At the RPBE//r2SCAN+rVV10 level, the etch step (*O)3Si(OH) + HF(g) + HF(g) → (*O)3SiF + HF(g) + H2O(g) (HF replacing OH, with a second HF as the proton's relay) on SiO₂ (amorphous) with 2.1 × 10¹⁴ OSiMe3/cm² and 2.1 × 10¹⁴ OH/cm² (initial coordination shell of the reacting Si: 4 O at 1.60, 1.61, 1.62 and 1.65 Å, scissile bond 1.62 Å, supercell area 1.45 nm²) (remark: r2SCAN+rVV10 missed its lab check on barriers; one patch of a glass that a learned potential made; one site of one small amorphous model) shows a ΔE‡ relative to the adsorbed reactants of 0.97 eV, a saddle-point energy relative to the separated-reactant asymptote of 0.66 eV, a reverse barrier height measured from the adsorbed product state of 0.64 eV and a max(E_later − E_earlier) over all pairs of states on the reaction pathway, desorption included of 0.97 eV.
At the HSE06-D3(BJ)//r2SCAN+rVV10 level, the etch step (*N)2(*NH)Si(OCH3) + HF(g) → (*N)2(*NH)SiF + CH3OH(g) (HF replacing OCH3) on NH₂/NH-terminated β-Si₃N₄(0001) (6.0 NH₂/nm², 6.0 NH/nm²) (supercell cross-section 1.50 nm²) (remark: r2SCAN+rVV10 missed its lab check on barriers) shows a ΔE‡ relative to the adsorbed reactants of 2.13 eV.
According to r2SCAN+rVV10, the reaction Si2Cl6(g) + H* → SiCl3* + SiHCl3(g) (exchange with a surface group; the two bonds swap partners) at a surface Ge atom on H-covered Ge(111) (periodic surface cell, 1.25 nm²) (remark: not checked against measurements) has a forward reaction barrier from the adsorbed state of 2.15 eV, a ΔETS with reactants at infinite separation as reference of 1.83 eV, an activation energy of the reverse reaction starting from the adsorbed products of 2.74 eV and a max(Ej − Ei) over all states i and later states j of the reaction path, including the desorbed state of 2.15 eV.
According to HSE06-D3(BJ)//r2SCAN+rVV10 with a ωB97M-V cluster correction, the reaction GeH3SiH3(g) + H* → SiH3* + GeH4(g) (exchange with a surface group; the molecule's Si atom gives one of its own H atoms to the leaving group, and takes the surface's) at a surface Si atom on hydrogen-terminated Si(111) surface (slab area 1.15 nm² per cell) (remark: not checked against measurements) has a barrier height ΔE‡ referenced to the adsorbed reactant state of 1.93 eV, a saddle-point energy relative to the reactant asymptote of 1.63 eV, an Ea,rev (from adsorbed products) of 2.07 eV and an overall barrier Eb (biggest climb from any state to a downstream state, up to and including desorption) of 1.93 eV.